Computed values

Formula	Space group	Theory	Formation energy from the elements [eV atom⁻¹]
TaCuAl2	#139	PET-OMAD-S (machine-learned potential)	-0.07